| crystal | system | functional | remark | NQCC C_Q for ¹⁷O [MHz] | quadrupolar asymmetry parameter η_Q |
|---|---|---|---|---|---|
| amorphous indium zinc oxide with an atomic In:Zn ratio of 2:1 | O atom (bonded to 4 In; 2.64 Å from the defect) at an O vacancy with one H 3.3 Å away (charge -1; as H on metal; the missing O was bonded to 3 In and 1 Zn; the metals nearest to the vacant site are In at 1.8 Å, In at 1.9 Å, In at 2.0 Å, In at 3.4 Å and In at 3.5 Å) | DFT-r2SCAN | such values missed their lab check; a learned potential made the glass; metals trap two of the electrons, and in HSE06 such forms are almost never as stable as charge +1 | -1.03 | 0.21 |